Calculated properties

With r2SCAN meta-GGA, we obtain for a neutral Pd vacancy (next to 4 La and 8 Pd) in LaPd6Bi (P4/mmm) (32-atom cell, from the pure elements) a formation energy of 1.28 eV.

With MACE-MPA-0 (machine-learned potential), we obtain for a neutral Ni-on-Cu antisite (site 3 of 3) in Pt2NiCu5 (Pbam) (32-atom cell, from the pure elements) a formation energy of 0.17 eV.